{"compound": "Na4Li7Cu3SnTe9", "space_group": "C2221", "method": "HSEsol", "average volume per atom [Å3/atom]": 24.1}
{"compound": "cubic Sc2MoGa", "space_group": "Fm-3m", "method": "r2SCAN meta-GGA", "net spin moment [μB/atom]": 0.00}
{"compound": "orthorhombic In3Ti2S8", "space_group": "Imm2", "method": "r2SCAN meta-GGA", "bulk modulus [GPa]": 56}
{"compound": "tetragonal W3TcSi8", "space_group": "P4/mmm", "method": "r2SCAN meta-GGA", "average volume per atom [Å3/atom]": 13.3}